Computed values

Task: estimate the RPBE//r2SCAN+rVV10 result for the etch reaction LaCl3(s) + dmpe(g) → LaCl3(dmpe)(g) (dmpe = 1,2-bis(dimethylphosphino)ethane) of periodic bulk crystal of LaCl<sub>3</sub> (P63/m) (remark: only r2SCAN+rVV10 has a lab check's verdict).
Answer: overall energy of reaction per atom etched 0.22 eV

Task: estimate the RPBE//r2SCAN+rVV10 result for the etch reaction ZrO2(s) + 4 CH3OH(g) → Zr(OCH3)4(g) + 2 H2O(g) of bulk ZrO2 (P21/c) (remark: only r2SCAN+rVV10 has a lab check's verdict).
Answer: overall energy of reaction per atom etched 0.57 eV